- Ag3Zn2 (Fdd2, #43): r2SCAN plasma frequency 6.92 eV, Fermi velocity v_F (rms) 11.5 ×10⁵ m/s, ρ·λ 12.4 ×10⁻¹⁶ Ω m², ħω_p,min 6.55 eV, maximum plasma energy ħω_p 7.20 eV, product of resistivity and electron mean free path along the most favourable axis 11.8 ×10⁻¹⁶ Ω m²